DFT results

Compound & Space group & Case & Functional & Onset of empty d states above EC in HSE06-based G0W0 [eV] \\
\hline
wurtzite MnO & P63mc & start: HSE06 & spin-polarised G₀W₀@HSE06 & 3.43 \\